Simulation summary

At the DFT (PBEsol) level, a slab model of the (110) surface of NiFe (about 10 Å thick, with Ru for the outermost Fe) shows a work function Φ of 4.9 eV.
According to optB88-vdW, the (100) surface of Ti2Ni2GeSi (Pmn21) (5.5 Å film) has a work function Φ of 4.4 eV.
At the DFT (PBEsol) level, the (100) surface of PtNiAl2 (P21) (9.5 Å film) shows a work function Φ of 4.6 eV.
According to RPBE, the CdI2-type palladium ditelluride (10-10) surface (10.6 Å film) has a work function Φ of 4.7 eV.